DFT results

hydroxylated m-HfO2(001) slab carrying 7.6 bridging OH groups per square nanometre, reaction O-H* + O-Ta(NtBu)(NEt2)2* → (O)2Ta(NtBu)(NEt2)* + HNEt2 (later ligand exchange; following O-H* + Ta(NtBu)(NEt2)3 → O-Ta(NtBu)(NEt2)2* + HNEt2; the grafted Ta is bonded to two O and one OH of the surface), 1.06 nm² cell / transition-state theory on rev-vdW-DF2//r2SCAN+rVV10 (remark: r2SCAN+rVV10 missed its lab check on barriers; the products lie above the transition state) / common logarithm of the barrier-crossing rate coefficient in s⁻¹ at 100 °C: 0.9 / common logarithm of the barrier-crossing rate coefficient in s⁻¹ at 200 °C: 3.4 / common logarithm of the barrier-crossing rate coefficient in s⁻¹ at 300 °C: 5.1 / common logarithm of the barrier-crossing rate coefficient in s⁻¹ at 400 °C: 6.2
Si dangling bond (Ge, O, Si back bonds) near the interface in HfO2/SiO2/Si0.5Ge0.5(001) strained to match Si, 0.4 Å into the Si0.5Ge0.5 from interface 4, the lower (001) face of Si0.5Ge0.5 against SiO2, total charge 0, reaction: among the atoms of Si• + HF, a step that breaks Hf-F and forms Si-F / DFT (r2SCAN) (remark: one path at one site in one model; the products have a lower arrangement; not checked against measurements) / final-state energy relative to the isolated neutral dangling bond and gas-phase HF: -1.16 eV
cassiterite (SnO2), Ta_Sn-Vac_Sn, charge -2, spin 1/2, about C1 symmetry, nucleus: Ta with 6 O at 1.82 to 2.15 Å, part of the defect, 5.03 Å from the atom with the most spin / hybrid DFT (HSE06) (remark: transition-metal guests' couplings missed their lab check; the isotropic part lacks core polarization; in a test radical the isotropic part was over 25% off the all-electron value) / tantalum-181 axial hyperfine constant (A∥ − a)/2: 0.07 MHz
Si2Cl6(ads) on clean Cu(100), coverage 0.99 per nm², reacted: split into Si2Cl5 (on Cu) and Cl (on Cu), 1 Si-Cl bond opened / rev-vdW-DF2 (remark: the same calculation in r2SCAN+rVV10 missed its lab check; other products may be lower) / E_ads for reactive adsorption from the gas phase (negative if exothermic): -1.86 eV
Ge(100)-(2×1), with one OH and one H on each dimer, and every OH on the same side of the row, after replacing 0.8 OH per nm² by Cl, 1.28 nm² cell / HSE06//r2SCAN+rVV10 (remark: r2SCAN+rVV10 missed its lab check on level shifts) / VBM of the upper half of the slab vs. vacuum: -5.57 eV / LUMO level of the upper half of the slab relative to vacuum: -3.83 eV
an O vacancy with added H near the interface of SiO2 on Si0.75Ge0.25(001) strained to Si, 5.6 Å into the amorphous SiO2 from interface 1 / DFT (r2SCAN) (remark: one site in one model; not checked against measurements) / H passivation (binding) energy vs. interstitial H at 5.4 Å depth in amorphous SiO2, E_F − E_V = 0 in Si0.75Ge0.25, positive if bound: 1.41 eV / binding energy of H referenced to interstitial H (5.4 Å into the amorphous SiO2), Fermi energy at mid-gap of Si0.75Ge0.25, positive = bound: 1.35 eV / H binding energy (positive if bound) relative to interstitial H 5.4 Å into amorphous SiO2, Fermi level at the CBM of Si0.75Ge0.25: 1.06 eV
an extra Ag atom in amorphous Zr2Al2O7, charge 0, mean over cells' lowest sites / PBEsol on r2SCAN geometries (remark: not checked against measurements; a learned potential made the glass; charge or spin leaves the guest in some cells) / dissolution energy relative to bulk Ag: 2.86 eV / E_sol vs. isolated Ag atom: -0.23 eV
the reaction SiH3CH3* → CH3* + SiH3* on Si-terminated CoSi2(111) precovered with 1.3 iPr-amd per nm², 1.49 nm² cell, iPr-amd: N,N'-diisopropylacetamidinate / harmonic transition-state theory on rev-vdW-DF2 (remark: this method missed its lab check on clean surfaces' barriers) / log10 of the forward rate coefficient in s⁻¹ at 200 °C: -8.1 / log10 of the forward rate coefficient in s⁻¹ at 300 °C: -4.9 / log10 of the forward rate coefficient in s⁻¹ at 400 °C: -2.6 / log10 of the reverse reaction rate per site in s⁻¹ at unit coverages and 300 °C: -7.2 / log₁₀ of the reaction probability per gas-surface collision at 300 °C, without blocking by the layer: -17.4
the reaction MoO2Cl2* → MoO2Cl* + Cl* on Si-terminated Mo3Si(110) precovered with 5.9 I per nm², 1.35 nm² cell / r2SCAN+rVV10//rev-vdW-DF2 (remark: the same calculation in rev-vdW-DF2 missed its lab check on clean surfaces' barriers; the barrier may be far too high, as the path may not begin at the reactant's lowest pose; the layer rearranges into a higher form than its reference, and a lower one may exist; it binds differently on the clean surface) / E_TS(covered) − E_TS(clean), both relative to the gas phase: 3.18 eV
4H-SiC(000-1) with one H on each top C atom, after adsorbing 2.0 H per nm², 0.98 nm² cell / r2SCAN+rVV10 (remark: a rebuilt layer, which a real surface needn't reach; from a provisional projection; on the hexagonally stacked one of this polytype's two terraces) / mean ICOHP of the intact C–Si back bonds before modification, for surface C bonded to 1 H of the added atoms: -7.21 eV / post-modification mean ICOHP of surviving back bonds to Si at surface C bonded to 1 added H: -7.37 eV
Ta–O bond cleavage in TaO(OH)2-OTaO(OH)2 (a cluster model of Ta2O5) by OH⁻ in aqueous solution, 2 further explicit waters, etchant at 1 mol/L, hydrolysis / r2SCAN-D4/SMD//B3LYP-D4 (remark: this method missed its lab check; rough, as its top isn't a saddle; the metal has fewer neighbors than in many solids, so may react far more easily than its film; the metal may hold too few waters; ωB97M-V's barriers on metals are below measured ones; forms with a further bridge, which can be much lower, were left out) / Gibbs energy of activation at 25 °C taken as the largest increase from the reactants or any preceding minimum: 44.9 kJ mol⁻¹ / log10 of the reaction rate per bond in 1/s from the Eyring equation at 25 °C with 1 M etchant: 4.9
zinc-blende ZnS (No. 216), H_i, charge +1, C3v symmetry / HSE06 at r2SCAN's lattice / bond length r(H–S) at the defect centre (64-site cell, one-point Brillouin-zone sampling): 1.336 angstrom
amorphous phase of In-Ga-Zn-O with 5:1:6 cation stoichiometry, H atom (neighbours Zn at 1.73 Å (which has 3 O), In at 1.81 Å (5 O); nearest O at 2.57 and 2.67 Å) at an O vacancy holding one H (charge -1; as H on metal; the missing O was bonded to 2 In and 2 Zn; nearest metals Zn at 2.0 Å, In at 2.0 Å, Zn at 2.2 Å, In at 2.4 Å and Zn at 3.1 Å) / DFT (r2SCAN) (remark: such values missed their lab check, which had only other elements; a learned potential made the glass; it may ionize in a larger cell; metals trap two of the electrons, and in HSE06 such forms are almost never as stable as charge +1) / NQCC C_Q for ²H: 0.065 MHz / quadrupolar asymmetry: 0.33
amorphous Ga-Zn-O with Ga:Zn = 1:1, Ga atom (with a share of the trapped electrons; neighbours O at 1.86, 1.87 and 1.92 Å; nearest metal Ga at 2.63 Å; 1.62 Å from the defect) at an O vacancy (charge 0; the missing O was bonded to 2 Ga and 1 Zn; nearest metals Ga at 1.5 Å, Ga at 1.6 Å, Zn at 2.3 Å, Zn at 3.3 Å and Ga at 3.6 Å) / DFT (r2SCAN) (remark: such values missed their lab check; a learned potential made the glass) / quadrupole interaction constant C_Q of the ⁷¹Ga nucleus: 17.1 MHz / quadrupolar asymmetry: 0.54
AlSb (F-43m) with Si on 1.56% of the Sb sites (2.7×10²⁰ cm⁻³), periodic array of neutral dopants, at the undoped r2SCAN+rVV10 lattice, no spin-orbit coupling / TASK on r2SCAN geometries (remark: not checked against measurements) / hole–dopant scattering potential (rms matrix element × cell volume) for states 0.44 Å⁻¹ apart and 0.16 eV from the band edge: 35 eV Å³
the reaction AlH(CH3)2* → Al(CH3)2* + H* on Al/Ir-terminated IrAl(110) precovered with 15.6 Ir per nm², 1.02 nm² cell / RPBE//rev-vdW-DF2 (remark: the clean surface was searched harder than the layer; the clean surface's value is doubtful) / E_TS(covered) − E_TS(clean), both relative to the gas phase: -0.16 eV